Computed values

According to DFT-PBE, a sheet of Zr2HfSnTe8 (-0.8% biaxial strain in its plane) has a mean distance to the nearest neighbour of 2.898 Å, a height between the outermost atoms of 3.604 Å, a shortest distance from Sn to its first shell of neighbours of 3.027 Å and a longest distance from Sn to its first shell of neighbours of 3.047 Å.